Within r2SCAN+rVV10, Pd2S3Br (C2/m) is found to have a magnetic moment per atom of 0.0 μB/atom. monoclinic CsCr3TeO8 (C2/m, monoclinic) was studied in r2SCAN+U, where its calculated lowest direct bandgap equals 1.83 eV.